Computed values

ωB97X-D3(BJ) predicts that the reaction of MoO2Cl2 with CH3OH to form MoO2(CH3O)Cl and HCl in the gas phase has a Mo-Cl distance (reacting bond in the first reactant) of 2.24 Å, a Mo-Cl Mayer bond order (reacting bond in the first reactant) of 1.00, a Hirshfeld charge on the Mo in the first reactant of 0.89 e, a H-O distance (reacting bond in the second reactant) of 0.96 Å and a H-O Mayer bond order (reacting bond in the second reactant) of 0.98. RPBE//rev-vdW-DF2 predicts that CH3CH2CH* → CH3CH2C* + H* on Ru(10-11) (remark: not checked against measurements) has a reaction energy (each species adsorbed separately) of -0.75 eV. r2SCAN with HSE06 band edges gives Pt on C's site in 4H-SiC (space group P63mc) (on the 2a site with 4 Si neighbours at a mean 1.89 Å) (remark: such peaks were too low in GaN) an emission peak if radiative (hole capture at charge +1) of 1.54 eV. HSE06 + Boltzmann transport with a constant mean free path gives YPd2Al (space group P63/mmc, no. 194) (geometry optimized at the r²SCAN level) (remark: the same calculation in r2SCAN missed its lab check; the mean Hall coefficient's sign depends on the scattering that is assumed) an ordinary weak-field Hall coefficient at 295 K (negative if electron-like) (field along a) of -1.18 ×10⁻¹⁰ m³/C, an ordinary weak-field Hall coefficient at 295 K (negative if electron-like) (field along c) of -0.119 ×10⁻¹⁰ m³/C and an ordinary weak-field Hall coefficient at 295 K (negative if electron-like) (averaged over directions) of -0.828 ×10⁻¹⁰ m³/C. RPBE//rev-vdW-DF2 predicts that SiH adsorbed on Si-terminated TaSi2(10-12) (remark: the same calculation in rev-vdW-DF2 missed its lab check) has a formation energy (against SiH4(g) and H2(g)) of -0.39 eV. transition-state theory on HSE06-D3(BJ)//r2SCAN+rVV10 predicts that RuO4 adsorbed on a full inhibitor layer of 2,2,6,6-tetramethyl-3,5-heptanedione (enol) (bound by Hthd + OH* → C11H19O2* + H2O; 1.4 per nm²) on amorphous SiO2 with 4.1 OH per nm² (1.45 nm² cell) (remark: not checked against measurements; one patch of a glass that a learned potential made; the reference layer relaxed to a lower form; the slab has a lower form; with estimated vibrations) has a Arrhenius activation energy of molecular desorption (250 °C) of 0.36 eV, a log10 of the rate constant of molecular desorption in s⁻¹ (150 °C) of 11.0, a log10 of the rate constant of molecular desorption in s⁻¹ (250 °C) of 11.9 and a log10 of the rate constant of molecular desorption in s⁻¹ (350 °C) of 12.4. ωB97M-V//ωB97X-D3(BJ) predicts that the gas-phase dissociative electron attachment e⁻ + GeMe3(CH2Ph) → GeMe3⁻ + CH2Ph (remark: not checked against measurements) has a thermochemical threshold energy at 0 K of 1.77 eV. DFT (LDA) gives strontium-doped ZrO2 in the polar Pca2_1 phase, Sr on 3.12% of cation sites with compensating V_O on 1.56% of O sites (epitaxially strained to the (111) plane of the polar phase at 0% biaxial strain, in its own lowest-energy orientation, single Zr31SrO63 SQS) (remark: not checked against measurements) an energy relative to the polar Pca21 film of 0.0 meV per formula unit. r2SCAN+rVV10 on rev-vdW-DF2 geometries gives an ordered monolayer of the amine C8H19N (R-NH2 → RNH2*, R = octyl) on Cu(100) (clean surface) (coverage 4.51 molecules nm⁻², 2 per surface cell) (remark: not checked against measurements; not every molecule is bonded to the surface) a reaction energy per molecule (from the uncoated surface and the gas, negative if favourable) of -1.34 eV. r2SCAN+rVV10 gives a capacitor at V = 0 (film: wurtzite Al0.67Sc0.33N (0001), both electrodes: HfN (111) with N termination) (8-cation-plane alloy slab with ordered zigzag chains of the minor cation, HfN in the NaCl structure epitaxially strained to the slab, atomically abrupt contacts, no domain walls) (remark: this method missed its lab check; an electrode reconstructed; includes any change in the interface's bonding) a change in the electron barrier on polarization switching (pointing away from the electrode minus toward it) of 0.83 eV, a change in the electron barrier on polarization switching (pointing away from the electrode minus toward it, scaled to a thick film) of 0.89 eV and an effective screening length of 0.037 Å. DFT (LDA) predicts that tetragonal (P42/nmc) Hf0.5Zr0.5O2 with Ge on 6.25% of the cation sites and uncompensated vacancies on 1.56% of the O sites (stress-free, one quasi-random Hf15Zr15Ge2O63 cell) (remark: not checked against measurements; the tetragonal cell is distorted, and is tetragonal only on average) has a computed band gap (counting any defect levels) of 2.8 eV. PBE0-D3(BJ)//ωB97X-D3(BJ) gives dissociative electron ionisation of isolated Mn(OAc) (products: Mn⁺, OAc, 2 e⁻) (remark: not checked against measurements) a thermochemical threshold energy at 0 K of 10.89 eV.